- TaBO4 (space group I41/amd): r2SCAN, quasi-harmonic to first order r²SCAN mean coefficient of linear thermal expansion (CLTE) between 300 and 1000 K 4.5 ×10⁻⁶ K⁻¹, α_V B_T (300 K, r²SCAN) 2.65 MPa/K, α_a (300 K, r2SCAN) 3.2 ×10⁻⁶ K⁻¹, axial thermal expansivity along b at T = 300 K from r²SCAN 3.2 ×10⁻⁶ K⁻¹, c-axis CTE at 300 K (r2SCAN) 2.9 ×10⁻⁶ K⁻¹
- monoclinic Ni2TeS3 (space group P2_1): r2SCAN+rVV10, quasi-harmonic to first order r²SCAN mean coefficient of linear thermal expansion (CLTE) between 300 and 1000 K 11.7 ×10⁻⁶ K⁻¹, α_V B_T (300 K, r²SCAN) 2.69 MPa/K, r2SCAN-calculated mean Grüneisen constant at 300 K 1.21, α_L (directional avg., 300 K, r2SCAN+vdW) 11.4 ×10⁻⁶ K⁻¹